Calculated properties

CsIF (I4/mmm), (110) surface, 9.3 Å film by HSE12 (remark: doubtful: it includes the strain energy of another functional's geometry) → surface energy 0.05 J/m²
MnNiF6 (R-3), (11-20) surface, 9.9 Å film by HISS → computed band gap 0.79 eV
Ga₆NP₅ (#21), neutral Cuᵢ defect, 24-atom supercell by r²SCAN → computed widest gap near the Fermi level 0.780 eV, computed gap between filled and empty levels 0.000 eV
Cr₄AlTe₈ (#216), (001) slab, 16.6 Å thick film by HSE → largest spin moment on one atom 3.425 μB
Zn₃SSe₂ (#9), I_S defect, substitution level 1/6 by HSE → computed widest gap near the Fermi level 2.432 eV, computed gap between filled and empty levels 0.000 eV
CuAl₅ (#47), (110) slab, 4.5 Å thick film by HSE (remark: doubtful: it includes the strain energy of another functional's geometry) → surface energy 0.87 J/m²
AgHg₃BiO₆ (#167) by BLYP (remark: doubtful: it includes the strain energy of another functional's geometry) → energy of formation -0.32 eV per atom
SnAu (#221), (110) slab, 9.9 Å thick film by LDA → density of states within about 0.2 eV of the Fermi level 0.456 states/eV per atom